Ge3Te2Se6 in Cccm was studied in r2SCAN+rVV10, where its least plasma energy over polarisations equals 0.01 eV, its ratio of the second-greatest to the greatest of the three principal plasma energies equals 0.79, its share of sunlight that a flat surface absorbs equals 67 %, its transmittance of daylight through a film 200 nm thick equals 5 %, its plasmonic quality −ε1/ε2 at 555 nm equals 0.00 and its reflectance at 555 nm equals 20 %.

Cu21OTe16 in Pm (wavelength: 633, thickness: 10) was studied in PBEsol, where its least plasma energy over polarisations equals 1.67 eV, its ratio of the second-greatest to the greatest of the three principal plasma energies equals 0.87, its reflectance at 633 nm equals 31 %, its plasmonic quality −ε1/ε2 at 633 nm equals 0.00, its lightness L* equals 62 and its redness a* equals 2.

Within r²SCAN, Na2LuS2 in P-3m1 is found to have a least plasma energy over polarisations of 0.71 eV, a ratio of the second-greatest to the greatest of the three principal plasma energies of 1, a share of sunlight that a flat surface absorbs of 75 %, a transmittance of daylight through a film 10 nm thick of 87 %, a plasmonic quality −ε1/ε2 at 633 nm of 0.00 and a reflectance at 633 nm of 8 %.

Within r2SCAN+rVV10, Tm5S7 in C2/m is found to have a least plasma energy over polarisations of 2.02 eV, a ratio of the second-greatest to the greatest of the three principal plasma energies of 0.71, a share of sunlight that a flat surface absorbs of 77 %, a transmittance of daylight through a film 10 nm thick of 92 %, a plasmonic quality −ε1/ε2 at 1064 nm of 0.00 and a reflectance at 1064 nm of 30 %.

Within r²SCAN, NaLi3Cu2Sn2 in P-4m2 is found to have a least plasma energy over polarisations of 5.83 eV, a ratio of the second-greatest to the greatest of the three principal plasma energies of 1, a share of sunlight that a flat surface absorbs of 34 %, a transmittance of daylight through a film 10 nm thick of 86 %, a plasmonic quality −ε1/ε2 at 633 nm of 2.11 and a reflectance at 633 nm of 68 %.

BaSrF in P4/nmm was studied in r²SCAN, where its least plasma energy over polarisations equals 0.73 eV, its ratio of the second-greatest to the greatest of the three principal plasma energies equals 1, its share of sunlight that a flat surface absorbs equals 51 %, its transmittance of daylight through a film 10 nm thick equals 66 %, its plasmonic quality −ε1/ε2 at 633 nm equals 0.77 and its reflectance at 633 nm equals 49 %.

Sc11TiO16 in I4/mmm was studied in r²SCAN, where its least plasma energy over polarisations equals 2.14 eV, its ratio of the second-greatest to the greatest of the three principal plasma energies equals 1, its share of sunlight that a flat surface absorbs equals 45 %, its transmittance of daylight through a film 10 nm thick equals 93 %, its plasmonic quality −ε1/ε2 at 633 nm equals 2.09 and its reflectance at 633 nm equals 69 %.

Cs2BaSb in F-43m was studied in r²SCAN, where its least plasma energy over polarisations equals 3.34 eV, its ratio of the second-greatest to the greatest of the three principal plasma energies equals 1, its share of sunlight that a flat surface absorbs equals 64 %, its transmittance of daylight through a film 200 nm thick equals 9 %, its plasmonic quality −ε1/ε2 at 555 nm equals 0.00 and its reflectance at 555 nm equals 30 %.

Within r²SCAN, hexagonal OsB is found to have a least plasma energy over polarisations of 5.10 eV, a ratio of the second-greatest to the greatest of the three principal plasma energies of 1, a share of sunlight that a flat surface absorbs of 49 %, a transmittance of daylight through a film 10 nm thick of 42 %, a plasmonic quality −ε1/ε2 at 633 nm of 0.00 and a reflectance at 633 nm of 30 %.

Within r2SCAN+rVV10, Mg4Pd3CuGeSb3 in R3m is found to have a least plasma energy over polarisations of 4.75 eV, a ratio of the second-greatest to the greatest of the three principal plasma energies of 0.95, a share of sunlight that a flat surface absorbs of 37 %, a transmittance of daylight through a film 10 nm thick of 80 %, a plasmonic quality −ε1/ε2 at 633 nm of 1.40 and a reflectance at 633 nm of 60 %.

CdIn in Pm-3m (wavelength: 633, thickness: 10) was studied in PBEsol, where its least plasma energy over polarisations equals 10.10 eV, its ratio of the second-greatest to the greatest of the three principal plasma energies equals 1, its reflectance at 633 nm equals 94 %, its plasmonic quality −ε1/ε2 at 633 nm equals 5.10, its lightness L* equals 97 and its redness a* equals 0.00.

MnTi2O4 in Fd-3m was studied in r²SCAN, where its least plasma energy over polarisations equals 1.48 eV, its ratio of the second-greatest to the greatest of the three principal plasma energies equals 1, its share of sunlight that a flat surface absorbs equals 72 %, its transmittance of daylight through a film 200 nm thick equals 10 %, its plasmonic quality −ε1/ε2 at 555 nm equals 0.00 and its reflectance at 555 nm equals 16 %.